Simulation summary

N-doped tetragonal (P42/nmc) ZrO$_{2}$ with N on 3.12% of anion sites and charge-compensating O vacancies on 1.56% of O sites, Zr$_{32}$O$_{61}$N$_{2}$ supercell in its lowest-energy orientation, clamped to the 0% biaxially strained (001) plane of the polar phase / r²SCAN+rVV10 (remark: this method missed its lab check) / energy above the polar Pca2_1 film: 18.7 meV per formula unit